First-principles data

With PBE0-D3(BJ)//ωB97X-D3(BJ) (ωB97X-V for some structures), we obtain for the gas-phase protolysis W(CH3O)Cl5 + CH3OH → W(CH3O)2Cl4 + HCl (remark: the same calculation in ωB97M-V missed its lab check on activation energies; part of the path wasn't followed, so the barrier may be higher) a 298 K activation enthalpy for the singlet channel measured from the separated-reactant asymptote of 60.3 kJ/mol.

Calculations on the gas-phase insertion reaction of SiCl₂ with SiH(CH₃)₃ giving CH₃Si(CH₃)₂SiHCl₂ with PW6B95-D3(BJ)//ωB97X-D3(BJ) (remark: the same calculation in ωB97M-V missed its lab check on activation energies) yield a 298 K activation enthalpy for the singlet channel measured from the separated-reactant asymptote of 40.6 kJ/mol.

Calculations on gas-phase Al(CH₃CH(CH₃)O)(CH₃)₂ + PH₃ → Al(CH₃)₂(PH₂) + CH₃CH(CH₃)OH with r2SCAN-D4//ωB97X-D3(BJ) (remark: the same calculation in ωB97M-V missed its lab check on activation energies; the saddle lies below the separated products) yield a 298 K activation enthalpy for the singlet channel measured from the separated-reactant asymptote of 50.6 kJ/mol.

With PBE0-D3(BJ)//ωB97X-D3(BJ), we obtain for the gas-phase protolysis TaF4I + HI → TaF3I2 + HF (remark: the same calculation in ωB97M-V missed its lab check on activation energies; the saddle lies below the separated products) a 298 K activation enthalpy for the singlet channel measured from the separated-reactant asymptote of 27.0 kJ/mol.

Calculations on the gas-phase protolysis Ir(cod)Cp + N2H4 → Ir(NH2NH)(cod) + CpH (cod: 1,5-cyclooctadiene) with PBE0-D3(BJ)//ωB97X-D3(BJ) (remark: the same calculation in ωB97M-V missed its lab check on activation energies; the saddle lies below the separated products) yield a 298 K activation enthalpy for the singlet channel measured from the separated-reactant asymptote of 114.6 kJ/mol.

With ωB97M-V//ωB97X-D3(BJ), we obtain for the gas-phase ligand-exchange reaction IrCl₃ + SiH₂I₂ → IrCl₂I + SiH₂ClI (remark: not checked against measurements; strong spin-orbit coupling is left out) a Δ‡H at 298 K (triplet PES, referenced to separated reactants) of -49.8 kJ/mol.

Calculations on the gas-phase protolysis WHCp2I + HI → WCp2I2 + H2 with r2SCAN-D4//ωB97X-D3(BJ) (remark: the same calculation in ωB97M-V missed its lab check on activation energies) yield a 298 K activation enthalpy for the singlet channel measured from the separated-reactant asymptote of 108.7 kJ/mol.

With PW6B95-D3(BJ)//ωB97X-D3(BJ), we obtain for the protolysis reaction NH₃ + SiH₂(N(CH₃)₂)(NH₂) → H₂ + SiH(N(CH₃)₂)(NH₂)₂ in the gas phase (remark: the same calculation in ωB97M-V missed its lab check on activation energies) a 298 K activation enthalpy for the singlet channel measured from the separated-reactant asymptote of 128.2 kJ/mol.

With r2SCAN-D4//ωB97X-D3(BJ), we obtain for the gas-phase ligand exchange ScBr3 + SiCl4 → ScBr2Cl + SiBrCl3 (remark: not checked against measurements) a 298 K activation enthalpy for the singlet channel measured from the separated-reactant asymptote of 42.1 kJ/mol.

With r2SCAN-D4//ωB97X-D3(BJ), we obtain for the gas-phase reaction of VCl₄ with (CH₃)₃CNH₂ to form V((CH₃)₃CNH)Cl₃ by proton transfer and HCl elimination (remark: the same calculation in ωB97M-V missed its lab check on activation energies) a ΔH‡(298 K) relative to separated reactants on the doublet surface of 23.6 kJ/mol.

Calculations on the gas-phase protolysis SiH3N(CH3)2 + HBr → SiH2BrN(CH3)2 + H2 with ωB97M-V//ωB97X-D3(BJ) (remark: this method missed its lab check on activation energies) yield a 298 K activation enthalpy for the singlet channel measured from the separated-reactant asymptote of 102.6 kJ/mol.

Calculations on the gas-phase reaction NiCl2 + NH3 → NiCl(NH2) + HCl with CCSD(T)//PBE0-D3(BJ) (remark: not checked against measurements; the saddle lies below the separated products; the program warned about an electronic state; a large T1 diagnostic; the barrier from the reactants' complex may be much higher) yield a ΔH‡ (298 K), one step, relative to separated reactants of 67.2 kJ/mol.

With PBE0-D3(BJ)//ωB97X-D3(BJ), we obtain for the gas-phase ligand exchange SiH2I2 + Si(CH3)3(N(CH3)2) → SiHI2N(CH3)2 + SiH(CH3)3 (remark: not checked against measurements) a 298 K activation enthalpy for the singlet channel measured from the separated-reactant asymptote of 77.9 kJ/mol.

With ωB97M-V//ωB97X-D3(BJ), we obtain for the gas-phase protolysis WH2Cp2 + CH3SH → WH2(CH3S)Cp + CpH (remark: this method missed its lab check on activation energies; the saddle lies below the separated products; part of the path wasn't followed, so the barrier may be higher) a 298 K activation enthalpy for the singlet channel measured from the separated-reactant asymptote of 147.2 kJ/mol.

Calculations on the gas-phase reaction CH3CH2NH2 → C2H4 + NH3 with ωB97M-V//PBE0-D3(BJ) (remark: this method missed its lab check on main-group barriers) yield a one-step enthalpy of activation, 298 K of 279.3 kJ/mol.

With ωB97M-V//ωB97X-D3(BJ), we obtain for the gas-phase oxidative addition Ir(hfac)(CO)2 + N2H4 → Ir(hfac)(NH2)2(CO)2 (hfac: hexafluoroacetylacetonate) (remark: this method missed its lab check on activation energies; spin-contaminated) a 298 K activation enthalpy for the singlet channel measured from the separated-reactant asymptote of 179.8 kJ/mol.